formula & symmetry & case & theory & calculated lowest direct band-gap energy E$_{dir}$ [eV] \\
\hline
GeIn$_2$O$_7$Si & Cm, #8 & (001) plane strained biaxially by +2.4%, remaining dimensions unchanged & HSE06@PBE & 3.806 \\